Computed values

Within r2SCAN, the Cu interstitial (Cu_i) in monoclinic hafnium oxide (#14) (charge -1, atom: O with 1 Cu at 1.95 Å and 3 Hf at 2.14 to 2.18 Å, 2.0 Å from the defect) is found to have an O Bader charge q (ground state) of -1.30 e and a shift in the QTAIM atomic charge of O from its value in the defect-free crystal of 0.00 e. Within r2SCAN, a C–C defect pair (CAl–CAl) in alpha-alumina (q = +2) is found to have a mean Bader charge per atom for 2 O atoms lying 4.4 Å from the defect center of -1.67 e, a Bader charge of one Al atom 4.5 Å from the defect center of 2.50 e and a mean Bader charge per atom for 2 Al atoms lying 4.6 Å from the defect center of 2.51 e. A surface O atom (bonded to Si, and to Si of the adsorbate; accepting an H bond from O; 1.2 Å below the adsorbate-free surface's top heavy atom) beside reacted SiH2 (inserted into a surface Si-O bond) on amorphous SiO2 with 4.1 OH per nm² (coverage 0.69 per nm²) was studied in r2SCAN on r2SCAN+rVV10 geometries (remark: one small patch, and a learned potential made the glass; the surface is metastable, as it has a lower form; other products may be lower), where its ground-state q_Bader(O) equals -1.63 e and its q_Bader(O) with the core hole (hole charge included) equals -0.93 e. Within r2SCAN on r2SCAN+rVV10 geometries, a surface O atom (bonded to 2 Zr, and to Si of the adsorbate; 0.2 Å above the adsorbate-free surface's top heavy atom) beside reacted Si2Cl6 (split into Cl4Si2 (on O and Zr) and 2 × Cl (on Zr)) on bare, unpassivated (-111) surface of the monoclinic polymorph of ZrO2 (areal coverage of 0.75 per square nanometer) (remark: other products may be lower) is found to have a ground-state q_Bader(O) of -1.52 e and a q_Bader(O) with the core hole (hole charge included) of -0.90 e. Within r2SCAN on r2SCAN+rVV10 geometries, a surface O atom (bonded to 4 Mg, and to Si of the adsorbate; 0.5 Å above the adsorbate-free surface's top heavy atom) beside reacted SiMe3Cl (split into C3H9Si (on O) and Cl (on Mg)) on clean MgO(100) (areal coverage of 0.71 per square nanometer) (remark: other products may be lower) is found to have a ground-state q_Bader(O) of -1.70 e and a q_Bader(O) with the core hole (hole charge included) of -0.99 e.